Calculated properties

Formula, Symmetry, Method, Density [g/cm³], Cohesive energy [eV/atom], lab value
Eu2SiO4, C2/m, r2SCAN+rVV10, 6.88, 6.28, "Eu2SiO4 (monoclinic, P21/c): density 6.67 g/cm³ (single crystal, 293 K)"